First-principles data

aqueous scission of the silicon–oxygen bond in Si(OSiH3)(OH)2-OSiH3 (a molecular model for SiO2) by HF in the presence of H3O⁺, reactants plus 3 explicit H2O, preformed etchant complex conc. 1 M, associative mechanism
functional: ωB97M-V/C-PCM//B3LYP-D4
remark: this method missed its lab check
Int3 adduct free energy vs. free reactants (25 °C): 38.1 kJ mol⁻¹
G(TS4) − G(separated reactants) for Si-O cleavage at 25 °C: 38.8 kJ mol⁻¹
Gibbs free energy change from the separated reactants to the product complex at 25 °C: 22.4 kJ mol⁻¹

Si–O bond cleavage in the silicon oxynitride cluster model Si(OSiH3)2(NH2)-OSiH3 by H3PO4 in aqueous solution, 3 additional explicit water molecules, 1 M etchant, associative mechanism
functional: PBE0-D3(BJ)/SMD//B3LYP-D4
remark: this method missed its lab check
Int3 adduct free energy vs. free reactants (25 °C): 19.7 kJ mol⁻¹
ΔG_IM4 relative to the sum of the isolated reactants (adduct, T = 25 °C): 20.6 kJ mol⁻¹
G(TS4) − G(separated reactants) for Si-O cleavage at 25 °C: 31.2 kJ mol⁻¹
Gibbs free energy change from the separated reactants to the product complex at 25 °C: -5.4 kJ mol⁻¹

Ga-O bond scission by aqueous HF2⁻ in Ga(OH)2(H2O)-OSi(OH)3 (a model cluster for Ga silicate), microsolvated by 3 extra waters, 1 mol/L etchant, metal binds the entering ligand first
functional: LC-ωPBE-D3(BJ)/SMD//B3LYP-D4
remark: this method missed its lab check; includes the metal's uptake of water; the metal may hold too few waters; forms with a further bridge, which can be much lower, were left out
third-intermediate free energy relative to infinitely separated reactants (non-water ligand added to the metal, bond still intact, T = 25 °C): -20.8 kJ mol⁻¹
G(TS4) − G(separated reactants) for Ga-O cleavage at 25 °C: -18.1 kJ mol⁻¹
Gibbs free energy change from the separated reactants to the product complex at 25 °C: -23.4 kJ mol⁻¹

the aqueous cleavage of the Si-H bond of Si(NH2)3-H (a cluster model of hydrogen-rich nitride or polysilazane) by water, 3 further explicit waters, in pure water, associative path
functional: ωB97M-V/C-PCM//B3LYP-D4
remark: this method missed its lab check
relative Gibbs energy of IM3 at 25 °C (bond broken, new group bound to the center, separated reactants = 0): -0.7 kJ mol⁻¹
fourth transition-state free energy with respect to infinitely separated reactants (hydrogen transfer, 25 °C): 9.3 kJ mol⁻¹
Gibbs free energy change from the separated reactants to the product complex at 25 °C: -88.1 kJ mol⁻¹

HF-mediated Si–N bond breaking with H3O⁺ participation in the Si(NH2)3-NHSiH3 cluster model of SiN_x in aqueous media, reactants plus 3 explicit H2O, preformed etchant complex conc. 1 M, associative mechanism
functional: ωB97M-V/C-PCM//B3LYP-D4
remark: this method missed its lab check
Int3 adduct free energy vs. free reactants (25 °C): -167.6 kJ mol⁻¹
ΔG_IM4 relative to the sum of the isolated reactants (adduct, T = 25 °C): -113.8 kJ mol⁻¹
Gibbs free energy of TS5 (H transfer) relative to the separated reactants at 25 °C: -112.6 kJ mol⁻¹
ΔG for forming the fifth intermediate, an adduct, from the separate reactants at 25 °C: -119.7 kJ mol⁻¹
Gibbs energy of the sixth activated complex (Si-N cleavage) minus the summed Gibbs energies of the isolated reactants at 25 °C: -113.4 kJ mol⁻¹
Gibbs free energy change from the separated reactants to the product complex at 25 °C: -203.9 kJ mol⁻¹

reaction of H3O⁺(aq) with the SiCN model cluster Si(NH2)3-NHSi(CH3)3 that hydrolyzes the Si–N bond, 3 additional explicit water molecules, 1 M etchant, associative mechanism
functional: ωB97M-V/C-PCM//B3LYP-D4
remark: this method missed its lab check
Int3 adduct free energy vs. free reactants (25 °C): -80.0 kJ mol⁻¹
ΔG_IM4 relative to the sum of the isolated reactants (adduct, T = 25 °C): -32.8 kJ mol⁻¹
Gibbs free energy of TS5 (H transfer) relative to the separated reactants at 25 °C: -27.6 kJ mol⁻¹
ΔG for forming the fifth intermediate, an adduct, from the separate reactants at 25 °C: -57.8 kJ mol⁻¹
Gibbs free energy change from the separated reactants to the product complex at 25 °C: -117.1 kJ mol⁻¹

acid attack by aqueous H3O⁺ that hydrolyzes the Si-O bond of the Si oxynitride model cluster Si(NHSiH3)2(OH)-OSiH3, 3 additional explicit water molecules, 1 M etchant, associative mechanism
functional: PBE0-D3(BJ)/SMD//B3LYP-D4
remark: this method missed its lab check
Int3 adduct free energy vs. free reactants (25 °C): 36.7 kJ mol⁻¹
Gibbs free energy change at 25 °C from the separated reactants to transition state 4 (in which 2 H transfers occur): 56.8 kJ mol⁻¹
ΔG_IM4 relative to the sum of the isolated reactants (adduct, T = 25 °C): 52.1 kJ mol⁻¹
G(TS5, Si–O cleavage) − G(separated reactants) at 25 °C: 65.8 kJ mol⁻¹
Gibbs free energy change from the separated reactants to the product complex at 25 °C: 15.5 kJ mol⁻¹

aqueous cleavage of the B-N bond of B(NH2)(OH)-NHB(NH2)2 (a cluster model of boron nitride) by acid hydrolysis with H3O⁺, 3 additional explicit water molecules, 1 M etchant, associative mechanism
functional: PBE0-D3(BJ)/SMD//B3LYP-D4
remark: this method missed its lab check
Int3 adduct free energy vs. free reactants (25 °C): -50.1 kJ mol⁻¹
G(TS4) − G(separated reactants) for B-N cleavage at 25 °C: -11.4 kJ mol⁻¹
Gibbs free energy change from the separated reactants to the product complex at 25 °C: -39.2 kJ mol⁻¹

Si(NH2)3-N(SiH3)2 + NH4⁺/HF2⁻ reaction in water (Si–N cleavage, silicon nitride cluster model), reactants plus 3 explicit H2O, preformed etchant complex conc. 1 M, associative mechanism
functional: LC-ωPBE-D3(BJ)/SMD//B3LYP-D4
remark: this method missed its lab check
Int3 adduct free energy vs. free reactants (25 °C): -52.4 kJ mol⁻¹
relative Gibbs free energy of transition state 4 at 25 °C (Si–N bond cleavage and H transfer, separated reactants = 0): 36.9 kJ mol⁻¹
Gibbs free energy change from the separated reactants to the product complex at 25 °C: -69.1 kJ mol⁻¹

the aqueous cleavage of the Si-N bond of Si(NH2)2F-NHSiH3 (a cluster model of silicon nitride) by water, 3 further explicit waters, in pure water, associative path
functional: PBE0-D3(BJ)/SMD//B3LYP-D4
remark: this method missed its lab check
Int3 adduct free energy vs. free reactants (25 °C): 21.2 kJ mol⁻¹
ΔG_IM4 relative to the sum of the isolated reactants (adduct, T = 25 °C): 3.8 kJ mol⁻¹
Gibbs free energy change from the separated reactants to the product complex at 25 °C: -57.6 kJ mol⁻¹

aqueous-phase Si–N bond breaking by NH3 in silicon nitride modeled by the Si(OH)3-NHSiH3 cluster, 3 additional explicit water molecules, 1 M etchant, associative mechanism
functional: DLPNO-CCSD(T)/CBS//B3LYP-D4 plus ωB97M-V/SMD solvation
remark: this method missed its lab check
Int3 adduct free energy vs. free reactants (25 °C): 54.4 kJ mol⁻¹
G(TS4) − G(separated reactants) for Si-N cleavage at 25 °C: 78.2 kJ mol⁻¹
Gibbs free energy change from the separated reactants to the product complex at 25 °C: 37.7 kJ mol⁻¹

H3PO4-promoted hydrolytic cleavage of the Si–N bond of Si(OSiH3)2(NH2)-NHSiH3 (a cluster representing silicon oxynitride) in water, 3 additional explicit water molecules, 1 M etchant, associative mechanism
functional: PBE0-D3(BJ)/SMD//B3LYP-D4
remark: this method missed its lab check
Int3 adduct free energy vs. free reactants (25 °C): -17.0 kJ mol⁻¹
Gibbs free energy change at 25 °C from the separated reactants to transition state 4 (in which 2 H transfers occur): -15.3 kJ mol⁻¹
ΔG_IM4 relative to the sum of the isolated reactants (adduct, T = 25 °C): -22.8 kJ mol⁻¹
G(TS5, Si–O cleavage) − G(separated reactants) at 25 °C: 6.6 kJ mol⁻¹
ΔG for forming the fifth intermediate, an adduct, from the separate reactants at 25 °C: -22.2 kJ mol⁻¹
Gibbs energy of the sixth activated complex (Si-N cleavage) minus the summed Gibbs energies of the isolated reactants at 25 °C: 1.0 kJ mol⁻¹